With r²SCAN+rVV10, we obtain for a (100)-oriented CdF<sub>2</sub>·2H<sub>2</sub>O surface in I-4m2, #119 a valence band maximum below the vacuum level of 8.2 eV.
Calculations on a (010)-oriented CsBiO<sub>2</sub> surface in C2/c, #15 with r²SCAN+rVV10 yield a valence band maximum below the vacuum level of 3.8 eV.